Simulation summary

According to r2SCAN on r2SCAN+rVV10 geometries, a surface O atom (bonded to H and 2 Al; donating an H bond to O; 2.5 Å below the adsorbate-free surface's top heavy atom) beside intact adsorbed thiophene on amorphous Al$_{2}$O$_{3}$ with a surface OH density of 7.2 nm⁻² (coverage 0.90 per nm²) (remark: one small patch, and a learned potential made the glass; the surface is metastable, as it has a lower form; a bond of the surface opens) has a Bader charge on O in the ground state of -1.57 e and a final-state partial charge on O from Bader analysis, including the charge of the core hole of -0.91 e.
At the DFT-r2SCAN level, Si on Hf's site next to a vacancy of O in monoclinic HfO2 in P21/c (charge +2, on the O site with 3 Hf at 2.04 to 2.14 Å and the O site with 4 Hf at 2.14 to 2.25 Å) shows a Bader charge of one O atom 0.4 Å from the defect center of -1.52 e, a Bader charge of one Hf atom 2.3 Å from the defect center of 2.63 e, a Bader charge of one O atom 2.3 Å from the defect center of -1.49 e, a Bader charge of one O atom 2.5 Å from the defect center of -1.49 e, a Bader charge of one O atom 2.6 Å from the defect center of -1.28 e and a Bader charge of one O atom 2.7 Å from the defect center of -1.51 e.